Relaxed structures from a DFT study of a free-standing (101) film of 5 cation layers cut from tetragonal (P42/nmc) HfO2; indexed on a 3.6 × 3.6 × 5.2 Å cell, with 1 × (O replaced by 2 Cl) on each face per 45 Å² cell

They can include metastable forms, forms that only their symmetry keeps from distorting, and reference structures, such as a clean host or a free molecule. Many lattices were held, and may come from another functional. Learned potentials proposed many of the starting structures, and made any amorphous part.

A film (4 Cl, 20 Hf and 38 O atoms), relaxed in r2SCAN+rVV10:
62
Lattice="7.1306 0 0 3.5653 6.2695 0 0 0 31" pbc="T T F"
Cl 2.297 1.756 6.999
Cl 6.812 0.083 7.977
O 3.698 0.164 9.055
O 5.36 3.526 9.062
O 8.857 3.69 9.115
Hf 1.892 1.455 9.334
Hf 7.083 4.506 9.608
Hf 5.286 1.414 9.788
Hf 3.558 4.434 9.786
O 7.221 2.056 10.239
O 3.473 2.339 10.289
O 5.134 5.85 10.375
O 9.251 5.815 10.595
O 7.113 4.402 11.599
O 3.699 4.321 11.813
O 5.316 1.694 11.899
O 1.806 1.546 12.153
Hf 7.151 2.484 12.538
Hf 5.336 5.666 12.508
Hf 3.534 2.444 12.639
Hf 8.943 5.608 12.588
O 3.627 0.19 13.15
O 7.093 0.236 13.176
O 8.904 3.746 13.408
O 5.492 3.759 13.457
O 7.215 2.319 14.619
O 3.592 2.331 14.658
O 8.927 5.825 14.937
O 5.368 5.897 14.87
Hf 3.586 0.427 15.523
Hf 7.14 0.459 15.491
Hf 5.378 3.586 15.478
Hf 8.912 3.603 15.508
O 7.125 4.435 16.124
O 3.605 4.462 16.066
O 1.816 1.695 16.366
O 5.422 1.727 16.356
O 3.714 0.277 17.544
O 7.104 0.295 17.596
O 8.963 3.86 17.806
O 5.318 3.782 17.863
Hf 1.752 1.581 18.375
Hf 5.37 1.564 18.448
Hf 3.592 4.692 18.396
Hf 7.115 4.642 18.509
O 7.167 2.492 18.858
O 3.522 2.35 19.095
O 5.477 5.979 19.186
O 8.883 5.898 19.399
O 3.89 4.494 20.401
O 6.908 4.455 20.631
O 1.69 1.688 20.716
O 5.433 1.982 20.751
Hf 3.5 2.622 21.208
Hf 5.333 5.866 21.218
Hf 8.862 5.795 21.388
Hf 7.235 2.576 21.663
O 7.067 0.347 21.886
O 3.575 0.506 21.936
O 9.037 3.865 21.94
Cl 5.014 3.95 23.022
Cl 7.629 2.284 24.001
